First-principles data

Ta5GaAlSn in Fmmm; r²SCAN; (ρλ)_max (worst transport axis) 25.3 ×10⁻¹⁶ Ω m²
Mg2Zn in No. 140; r²SCAN; real relative permittivity (n² − k²) at 633 nm -30; imaginary part of the dielectric constant at a wavelength of 633 nm 17
Ru3V2W in No. 123; r²SCAN; (ρλ)_max (worst transport axis) 32.2 ×10⁻¹⁶ Ω m²
La4As3Se in Pmmm; r²SCAN+rVV10; real relative permittivity (n² − k²) at 633 nm 9.6; imaginary part of the dielectric constant at a wavelength of 633 nm 6.0